First-principles data

Within r²SCAN, rhombohedral CrIr₂Pd [R3̄m, no. 166] is found to have an elastic shear modulus of 131 GPa, a modulus of elasticity of 336 GPa, a negative ratio of transverse to axial strain of 0.28, a ρ of 16 g/cc, an incompressibility K of 253 GPa and an A^U of 0.66.
Within r²SCAN, monoclinic In₃O₄F [Cc, no. 9] is found to have an elastic shear modulus of 49.9 GPa, a modulus of elasticity of 134 GPa, a negative ratio of transverse to axial strain of 0.34, a ρ of 6.59 g/cc, an incompressibility K of 139 GPa and an A^U of 0.64.
monoclinic MoP₂O₇ [P2₁/c, no. 14] was studied in r2SCAN+U, where its elastic shear modulus equals 34.9 GPa, its modulus of elasticity equals 91.8 GPa, its negative ratio of transverse to axial strain equals 0.31, its ρ equals 3.30 g/cc, its incompressibility K equals 80.6 GPa and its A^U equals 3.8.
Within r²SCAN, PtCu8 [I4/mmm] is found to have an elastic shear modulus of 61.2 GPa, a modulus of elasticity of 165 GPa, a negative ratio of transverse to axial strain of 0.34, a ρ of 10.9 g/cc, an incompressibility K of 175 GPa and an A^U of 1.5.